Computed values

[optB88-vdW] Mo2As2P in Cm (remark: doubtful: it includes the strain energy of another functional's geometry): energy relative to the Imm2 ordering with 30% unlike pairs = -26.28 meV/atom
[PET-MAD-S 1.6 (machine-learned potential)] LiAg3HfTe4 in P-43m (remark: without LO-TO splitting): top zone-centre optical mode = 252 1/cm
[DFT-PBEsol] potassium manganese chloride (KMnCl3) in Pm-3m, at 2 GPa: hole eff. mass (directional harmonic avg.) = 0.922 m0, maximum spin magnetic moment on a single atom = 4.205 Bohr magnetons [measured: KMnCl3 (orthorhombic, Pnma) at ambient pressure: ordered moment 3.78 μB (for Mn, 1.4 K)]
[DFT-PBEsol] VMnKF6 in P312, -1% biaxial strain in the (0001) plane: net spin moment = 0.8 μB/atom
[DFT (r2SCAN)] WMo5 in P-3m1: ρ_calc = 11.70 g/cc, mean NN distance = 2.730 Å, lattice parameter a = 4.460 Å, length of lattice vector c = 5.467 Å, mean bond length between the W site and its 8 nearest neighbours = 2.732 Å
[DFT-PBEsol] IrCsF6 in R-3m, +1.5% uniaxial strain along [0001], other dimensions held: net spin moment = 0.2 μB/atom
[r2SCAN+D3(BJ)] oxygen (O) in Cmcm, started as Cmcm: Voigt–Reuss–Hill shear modulus = 6.10 GPa, VRH Young's modulus = 16.22 GPa, Poisson's ratio (Voigt–Reuss–Hill average) = 0.330
[G0W0+BSE] NbTaSrBa3O9 in P3m1, +3% biaxial strain in the (0001) plane, other dimensions held: ground-state direct-exciton binding energy = 0.799 eV, lowest bright exciton energy = 4.638 eV, real part of the complex refractive index at 589 nm with excitonic effects = 2.074
[B3LYP] Rb2NaFeBr6 in Immm, spins 120° spiral: net spin moment = 0.0 μB/atom
[vdW-DF-cx] Pt3Se4 in R-3m: theoretical energy gap = 0.0 eV
[hybrid DFT (HSE06)] Mo3TaO8 in R-3: theoretical energy gap = 0.0 eV
[DFT (r2SCAN)] manganese(III) oxide (Mn2O3) in R-3, -2% biaxial strain in the (0001) plane: net spin moment = 1.6 μB/atom
[DFT (r2SCAN)] Mg4TeSeS10 in P-1: electronic density of states near the Fermi level (within about 0.4 eV) = 0.228 states/eV per atom
[DFT-PBEsol] CoNi4Fe3 in Cmm2: formation energy per atom = 0.0 eV per atom
[DFT (r2SCAN)] AuCaAs in P-6m2: volume per atom = 23 Å³ per atom
[SCAN+rVV10] ZrMgK2Se3S in P1 (remark: doubtful: it includes the strain energy of another functional's geometry): ΔE relative to the Pm configuration = 4.603 meV/atom